First-principles data

| Crystal | Space group | System | Method | Remark | Surface energy [J/m²] |
|---|---|---|---|---|---|
| Ag2BeSnSe4 | I-42m | (001) surface | r2SCAN+rVV10 | may be polar | 1.1 |
| ZrNiPb half-Heusler | - | (110)-oriented surface, no spin | DFT-r2SCAN | - | 1.8 |
| Ti3ZnN | Pm-3m, No. 221 | (310)-oriented surface | DFT-r2SCAN | - | 2.4 |
| Sc2CuSi2 | C2/m | (001) surface | DFT-r2SCAN | - | 1.5 |
| BaLa2Se4 | I-42d | (321) surface | DFT-r2SCAN | - | 0.6 |
| Mg3Al2Se6 | R-3m, No. 166 | (0001)-oriented surface | DFT-r2SCAN | - | 0.0 |
| perovskite NdNiO3 | Pnma, No. 62 | (121)-oriented surface | DFT-r2SCAN | - | 1.4 |
| CeCrN2 | Pnma, No. 62 | (001)-oriented surface | DFT-r2SCAN | may be polar | 2.0 |
| scheelite-type KTcO4 | I41/a | (001) surface | DFT-r2SCAN | - | 0.2 |
| FeCo | R-3m, No. 166 | (01-15)-oriented surface | DFT-r2SCAN | - | 2.5 |
| Si2BP | Cc, No. 9 | (021)-oriented surface | r2SCAN+rVV10 | may be polar | 1.8 |
| SrPd2Sb2 | P4/nmm, No. 129 | (101)-oriented surface | DFT-r2SCAN | - | 0.7 |